Calculated properties

With TASK, we obtain for NaAg$_{3}$ZrSe$_{4}$ (P$\bar{4}$3m, cubic) a m$_{e}$* of 0.35 m0.